{"formula": "LiSn(PO₄)(OH)", "sg": "P1̄, #2", "xc": "the RPA on the volume (on r²SCAN's orbitals)", "equilibrium volume V_0 within the random phase approximation (RPA) [A^3/atom]": 11.87}